r2SCAN+rVV10 run on tin-doped HfO2 in the polar Pca2_1 phase, Sn on 18.8% of cation sites, σ = 0, single SQS configuration, Hf26Sn6O64 finished: density ρ = 9.956 g/cm^3, effective polar phonon frequency ω_eff = 299 1/cm
r2SCAN meta-GGA run on amorphous W2N, without spin (remark: not checked against measurements; a learned potential made the glass) finished: density (ρ) = 16.05 g/cm^3, density of states at the Fermi level = 0.44 states/(eV atom)
r2SCAN+rVV10 run on wurtzite GaN with Mg on 8.33% of the cation sites and Ti on 8.33% of the cation sites, (0001) film at -2% biaxial strain, one quasi-random Ga40Mg4Ti4N48 cell finished: density ρ = 5.803 g/cm^3, effective frequency of polar phonons polarized perpendicular to c = 573 1/cm, effective polar phonon frequency along c = 533 1/cm
r2SCAN+rVV10 run on wurtzite-type AlN doped with magnesium on 2.08% of the cation sites and oxygen on 2.08% of the anion sites, σ = 0, single SQS configuration, Al47MgN47O finished: density ρ = 3.271 g/cm^3, effective frequency of polar phonons polarized perpendicular to c = 675 1/cm, effective polar phonon frequency along c = 616 1/cm
rev-vdW-DF2 run on solid C14H36GeN8 (SMILES CN(C)C(=[N][Ge]([N]=C(N(C)C)N(C)C)([N](C)C)[N](C)C)N(C)C), molecular crystal, space group P21/c, 4 formula units per primitive cell finished: density ρ = 1.306 g/cm^3, unique-axis cell parameter = 15.689 angstrom
DFT (PBEsol) run on Ru2Al3 (space group I4/mmm), Ru lattice sites left vacant at random, concentration 15% on the ruthenium sublattice, 6.0 per 100 sites overall finished: density ρ = 6.28 g/cm^3, (V − V_perfect)/V_perfect at equal number of lattice sites (uncertainty ≥ 0.5 pp) = -0.8 %
r2SCAN+rVV10 run on wurtzite ZnO with 66.7% Mg on the cation sublattice, (0001) epitaxial film, -1% biaxial strain, alloy modeled by one Mg32Zn16O48 SQS finished: density ρ = 3.857 g/cm^3, effective frequency of polar phonons polarized perpendicular to c = 492 1/cm, effective polar phonon frequency along c = 447 1/cm
r2SCAN+rVV10 run on monoclinic (P21/c) Hf0.5Zr0.5O2 with Sc on 6.25% of the cation sites, compensating vacancies on 1.56% of the O sites and uncompensated vacancies on 3.12% of the O sites, stress-free, one quasi-random Hf15Zr15Sc2O61 cell finished: density ρ = 7.690 g/cm^3, effective polar phonon frequency ω_eff = 353 1/cm
rev-vdW-DF2 run on solid Zr(C9H16NO2)2(NEt2)2 (C9H16NO2 has SMILES COCCCN=C(C)C=C(C)[O-]), C2/c molecular crystal with 2 formula units in the primitive unit cell finished: density ρ = 1.245 g/cm^3, unique-axis cell parameter = 9.705 angstrom
r2SCAN+rVV10 run on polar orthorhombic (Pca21) Hf0.5Zr0.5O2 with Sc on 6.25% of the cation sites and W on 3.12% of the cation sites, σ = 0, single SQS configuration, Zr15Hf14Sc2WO64 finished: density ρ = 8.033 g/cm^3, effective polar phonon frequency ω_eff = 307 1/cm
r2SCAN+rVV10 run on wurtzite Al0.75Sc0.25N co-doped with Mg (8.33% of cation sites) and Si (8.33% of cation sites), σ = 0, single SQS configuration, Al28Sc12Si4Mg4N48 finished: density ρ = 3.343 g/cm^3, effective frequency of polar phonons polarized perpendicular to c = 615 1/cm, effective polar phonon frequency along c = 498 1/cm
rev-vdW-DF2 run on solid Y(C5HMe4)3 (C5HMe4 has SMILES Cc1c(C)c(C)[cH-]c1C), molecular crystal, space group R-3, 2 formula units per primitive cell finished: density ρ = 1.336 g/cm^3, lattice constant a = 15.373 Å, lattice constant c = 16.489 Å, lowest non-acoustic phonon frequency at the Gamma point = 34 1/cm
rev-vdW-DF2 run on solid Ta(NMe2)4Cl, P21/c molecular crystal with 4 formula units in the primitive unit cell finished: density ρ = 1.859 g/cm^3, unique-axis cell parameter = 11.597 angstrom
r2SCAN+rVV10 run on tetragonal (P42/nmc) ZrO2, clamped to the polar phase's (101) plane at +3% biaxial strain, in its own lowest orientation (remark: the tetragonal cell is distorted, and is tetragonal only on average) finished: density ρ = 5.929 g/cm^3, effective polar phonon frequency ω_eff = 269 1/cm
r2SCAN+rVV10 run on monoclinic (P21/c) HfO2 with Ce on 12.5% of the cation sites, clamped to the polar phase's (111) plane at 0% biaxial strain, in its own lowest orientation, one quasi-random Hf28Ce4O64 cell (remark: the monoclinic phase is strongly distorted) finished: density ρ = 9.584 g/cm^3, effective polar phonon frequency ω_eff = 189 1/cm
rev-vdW-DF2 run on solid Ti(hmds)2Cl2, crystal of discrete molecules, P212121, 4 f.u. per primitive cell finished: density ρ = 1.231 g/cm^3, shortest of the three unit-cell edge lengths = 12.163 angstrom, intermediate lattice parameter = 13.291 angstrom, longest lattice parameter = 14.671 angstrom